First-principles data

## TiCoSi (Pnma, orthorhombic), uniaxial [010] strain of +3%, laterally clamped
DFT-LDA results
density of states within about 0.4 eV of the Fermi energy: 0.783 states/eV per atom
strain energy per atom: 11.12 meV/atom
uniaxial stress (+ tensile, − compressive): 8.844 GPa

## IrCo₂ (Immm, orthorhombic)
revPBE results
density of states within about 0.4 eV of the Fermi energy: 1.407 states/eV per atom
maximum local spin moment: 1.318 μB

## Ta₆CN₅ (P2/m, monoclinic), P = 3 GPa
GGA-PBEsol results
density of states within about 0.4 eV of the Fermi energy: 0.374 states/eV per atom

## Mn₃Cd₃O₈ (C2/m, monoclinic), uniaxial strain ∥ [010]: +1.5%
DFT-LDA results
remark: doubtful
density of states within about 0.4 eV of the Fermi energy: 0.220 states/eV per atom
spin polarization near the Fermi level: 48.53 %

## Mo₃ReS₄Se₄ (P3m1, trigonal), (0001) in-plane biaxial strain of -2.25%
PBE+D3(BJ) results
density of states within about 0.4 eV of the Fermi energy: 0.255 states/eV per atom
maximum local spin moment: 0.000 μB
strain energy per atom: 12.65 meV/atom
average in-plane stress (σxx + σyy)/2 (tensile > 0): -4.428 GPa

## TiV2NbO8 (Pmmm), +1.6% uniaxial strain along [100]
DFT-LDA results
density of states within about 0.4 eV of the Fermi energy: 0.530 states/eV per atom
spin polarization near the Fermi level: 74.70 %
maximum local spin moment: 1.274 μB

## MnFe₂Pd₄Ni₅ (Pmm2, orthorhombic)
GGA-PBEsol results
density of states within about 0.4 eV of the Fermi energy: 0.868 states/eV per atom
spin polarization near the Fermi level: -40.72 %
maximum local spin moment: 3.403 μB

## rutile VO2 (P42/mnm), spins alternating (001) planes
GGA-PBE results
density of states within about 0.4 eV of the Fermi energy: 0.804 states/eV per atom
energy difference E − EFM (reference initialized as FM): 84.13 meV per V atom

## Cd₂Nb (Fddd, orthorhombic)
GGA-PBE results
density of states within about 0.4 eV of the Fermi energy: 0.632 states/eV per atom

## Co3Ni3Sn4TeS3 (Cm), -2.4% uniaxial strain along [010]
GGA-PBE results
density of states within about 0.4 eV of the Fermi energy: 0.643 states/eV per atom
strain energy per atom: 3.372 meV/atom
uniaxial stress (+ tensile, − compressive): -2.833 GPa

## NbW₃S₈ (P-6m2, hexagonal), uniaxial [0001] strain of +2%, laterally clamped
GGA-PBEsol results
density of states within about 0.4 eV of the Fermi energy: 0.188 states/eV per atom

## PdSe (P42/m), +2% uniaxial strain along [100]
DFT-LDA results
density of states within about 0.4 eV of the Fermi energy: 0.229 states/eV per atom

## La2YTi3O9 (P4/mmm)
GGA-PBE results
density of states within about 0.4 eV of the Fermi energy: 0.431 states/eV per atom

## RbTe2Se6 (R-3m)
GGA-PBEsol results
density of states within about 0.4 eV of the Fermi energy: 0.517 states/eV per atom

## spinel Co₃S₄, (110) in-plane biaxial strain of +0.75%
GGA-PBE results
density of states within about 0.4 eV of the Fermi energy: 0.674 states/eV per atom
strain energy per atom: 0.923 meV/atom
average in-plane stress (σxx + σyy)/2 (tensile > 0): 1.522 GPa

## BiGa₃Al₂N₆ (P3m1, trigonal)
GGA-PBE results
remark: doubtful
density of states within about 0.4 eV of the Fermi energy: 0.228 states/eV per atom

## W4SeTe7 (Pm), -1.5% biaxial strain in the (001) plane
PBE+D3(BJ) results
remark: doubtful: the average over energy may be far from the value at the Fermi level itself, and can even change the other way
density of states within about 0.4 eV of the Fermi energy: 0.273 states/eV per atom

## TaNb2TiCo8 (P3m1)
r²SCAN+rVV10 results
remark: doubtful
density of states within about 0.4 eV of the Fermi energy: 1.272 states/eV per atom
spin polarization near the Fermi level: -18.33 %
maximum local spin moment: 1.675 μB

## Hf₂WMo₃N₆ (P3m1, trigonal), uniaxial strain ∥ [0001]: +1.6%
DFT-LDA results
density of states within about 0.4 eV of the Fermi energy: 0.401 states/eV per atom

## Sr₅Bi₃ (P6₃/mcm, hexagonal), uniaxial strain ∥ [11-20]: +1.5%
GGA-PBEsol results
density of states within about 0.4 eV of the Fermi energy: 0.334 states/eV per atom
strain energy per atom: 1.634 meV/atom
uniaxial stress (+ tensile, − compressive): 0.940 GPa

## ZrTi₆PtSi₈ (Pm, monoclinic), uniaxial [001] strain of +2.25%, laterally clamped
optB88-vdW results
density of states within about 0.4 eV of the Fermi energy: 0.525 states/eV per atom

## VCr₇N₈ (P3m1, trigonal)
optB88-vdW results
density of states within about 0.4 eV of the Fermi energy: 0.630 states/eV per atom

## HfZrTiN3 (P3m1), +0.8% biaxial strain in the (0001) plane
GGA-PBEsol results
density of states within about 0.4 eV of the Fermi energy: 0.343 states/eV per atom
strain energy per atom: 2.187 meV/atom
average in-plane stress (σxx + σyy)/2 (tensile > 0): 3.918 GPa

## Sn₆C₅Ge (P3m1, trigonal)
optB88-vdW results
remark: doubtful
density of states within about 0.4 eV of the Fermi energy: 0.140 states/eV per atom